Within r2SCAN+D3(BJ), AuBO2 (space group C2/c) is found to have a directional harmonic mean hole mass ⟨1/mh*⟩⁻¹ of 1.721 m0.
Within DFT-HSE06, HfN2Zn (space group I-42d) (remark: doubtful) is found to have a directional harmonic mean hole mass ⟨1/mh*⟩⁻¹ of 1.043 m0.
Within HSE12s, I6Li2Te (space group R-3) (remark: doubtful) is found to have a directional harmonic mean hole mass ⟨1/mh*⟩⁻¹ of 1.530 m0.
Within BEEF-vdW, a two-dimensional structure of O4Sn3 (space group P2_1/c) (2L) is found to have a directional harmonic mean hole mass ⟨1/mh*⟩⁻¹ of 0.802 m0.